DFT results

compound & symmetry & system & theory & remark & result \\
\hline
monoclinic hafnium oxide & - & (Sn_Hf–F_i) defect complex & DFT-HSE06 & Sn_Hf–F_i(+1) can rearrange into a lower defect; Sn_Hf–F_i(+1) is lower with its parts further apart; Sn_Hf–F_i can rearrange into a lower defect; F_i(+1) can rearrange into a lower defect; F_i can rearrange into a lower defect & pair binding energy (Sn_Hf[0] + F_i[+] → (Sn_Hf–F_i)[+], energy cost of separating the pair) 0.05 eV \\
monoclinic zirconia & P2_1/c & (Ge_Zr–F_i) defect complex & DFT-HSE06 & Ge_Zr–F_i can rearrange into a lower defect; the host may rearrange around F_i(0); F_i can rearrange into a lower defect & pair binding energy (neutral defects, energy cost of separating the pair) 0.58 eV \\